Simulation summary

With HSE06 on r2SCAN+rVV10 geometries, we obtain for halite-type Ga0.75Sc0.25N with boron replacing 2.08% of the host cations (cell and ions relaxed to zero stress, single Ga35Sc12BN48 SQS cell) (remark: the same calculation in r2SCAN+rVV10 missed its lab check) an energy relative to the wurtzite phase of 524.7 meV per formula unit.
With DFT (LDA), we obtain for rock-salt AlN co-doped with 8.33 at.% Ca and 8.33 at.% Hf (cation basis) (cell and ions relaxed to zero stress, single Al40Ca4Hf4N48 SQS cell) (remark: the same calculation in r2SCAN+rVV10 missed its lab check) an energy relative to the wurtzite phase of 167.1 meV per formula unit.
Calculations on zinc blende GaN doped with 16.7% In on the cation sites (cell and ions relaxed to zero stress, single Ga40In8N48 SQS cell) with HSE06 on r2SCAN+rVV10 geometries (remark: not checked against measurements) yield an energy relative to the wurtzite phase of 20.1 meV per formula unit.
With DFT (LDA), we obtain for Zn/Si co-doped zinc-blende AlN (16.7% Zn and 16.7% Si, as fractions of cation sites) (cell and ions relaxed to zero stress, single Al32Zn8Si8N48 SQS cell) (remark: not checked against measurements) an energy relative to the wurtzite phase of -4.4 meV per formula unit.